{"compound": "ordered Sn0.25Ge0.25Si0.5O2", "space_group": "C2, monoclinic", "method": "PBEsol", "average electron effective mass [mₑ]": 0.58}
{"compound": "Y4Hf3SnO14", "space_group": "R-3m", "method": "PBEsol", "average electron effective mass [mₑ]": 0.68}
{"compound": "ordered SrHf0.75Zr0.25O3", "space_group": "P4/m, tetragonal", "method": "r²SCAN", "average electron effective mass [mₑ]": 0.66}
{"compound": "elemental sulfur (S)", "space_group": "P3121, trigonal", "method": "r2SCAN+D3(BJ)", "average electron effective mass [mₑ]": 1.26}
{"compound": "LaY3O4I4", "space_group": "I4mm", "method": "vdW-DF-cx", "average electron effective mass [mₑ]": 1.42}
{"compound": "Ga4AlAs5", "space_group": "I-4", "method": "PBE", "average electron effective mass [mₑ]": 0.04}
{"compound": "ordered Si1.5Ge1.5N4", "space_group": "R-3m, rhombohedral", "method": "PBEsol", "average electron effective mass [mₑ]": 0.32}
{"compound": "ordered Al0.5Ga0.5P0.75As0.25", "space_group": "Amm2, orthorhombic", "method": "PBEsol", "average electron effective mass [mₑ]": 0.38}